Calculated properties

DFT-HSE06 run on LuGa2Al2 (I4/mmm) (remark: doubtful: it includes the strain energy of another functional's geometry) finished: formation enthalpy = -0.3 eV/atom
DFT-r2SCAN run on Bi2Hf (Pnma) finished: formation enthalpy = -0.1 eV/atom
DFT-PBEsol run on ordered Hg0.8Zn0.2Se0.8Te0.2 (Imm2) finished: formation enthalpy = -0.2 eV/atom
BEEF-vdW run on MgHf2Ni9 (P4/mmm) (remark: doubtful: it includes the strain energy of another functional's geometry) finished: formation enthalpy = -0.4 eV/atom
mBEEF run on PbMnZnF6 (P312) (remark: doubtful: it includes the strain energy of another functional's geometry) finished: formation enthalpy = -2.6 eV/atom
DFT-r2SCAN run on Zr6FeCd5 (Immm) (remark: doubtful: it includes the strain energy of another functional's geometry) finished: formation enthalpy = -0.1 eV/atom
DFT-PBEsol run on NiCo3Rh8Mo4 (Cm) finished: formation enthalpy = -0.2 eV/atom
DFT-HSE06 run on CoIrHfSc (F-43m) (remark: doubtful: it includes the strain energy of another functional's geometry) finished: formation enthalpy = -1.0 eV/atom
DFT-HSE06 run on ordered Hg0.4Zn0.6S0.6Te0.4 (R3m) finished: formation enthalpy = -0.5 eV/atom
rev-vdW-DF2 run on ordered Cd0.5Zn0.5SnO2 (Imm2) finished: formation enthalpy = -1.2 eV/atom
GAM run on Ba2KO6Br (R-3) finished: formation enthalpy = -1.1 eV/atom
DFT (LDA) run on Li6TiY2 (P6/mmm) (remark: doubtful: it includes the strain energy of another functional's geometry) finished: formation enthalpy = 0.3 eV/atom
DFT-PBEsol run on InBSb2 (P3m1) finished: formation enthalpy = 0.3 eV/atom
DFT-r2SCAN run on Sr4CdO5 (C2/m) finished: formation enthalpy = -2.6 eV/atom
MACE-MPA-0 (machine-learned potential) run on Ni12Pd3Fe (P4/mmm) finished: formation enthalpy = 0.0 eV/atom
r2SCAN+rVV10 run on Al3Co4Ti (I4/mmm) finished: formation enthalpy = -0.6 eV/atom
rev-vdW-DF2 run on Pt3Se2 (R32) finished: formation enthalpy = 0.0 eV/atom
MACE-MPA-0 (machine-learned potential) run on Ta2BiNaO6 (Fm-3m) finished: formation enthalpy = -2.3 eV/atom
DFT-r2SCAN run on In2Ti3Ta3 (I4mm) finished: formation enthalpy = -0.2 eV/atom
vdW-DF2 run on HfNb2Si2C5 (P3m1) finished: formation enthalpy = -0.1 eV/atom
RPA@PBEsol run on ScPtPd2 (P4/mmm) (remark: doubtful: it includes the strain energy of another functional's geometry) finished: formation enthalpy = -1.0 eV/atom
DFT-r2SCAN run on Zr8Au2GaPd (P422) finished: formation enthalpy = -0.5 eV/atom
DFT-PBEsol run on PdNiPt8La2 (P6/mmm) finished: formation enthalpy = -0.7 eV/atom
DFT-r2SCAN run on Ga2MgTe4 (Aem2) finished: formation enthalpy = -0.6 eV/atom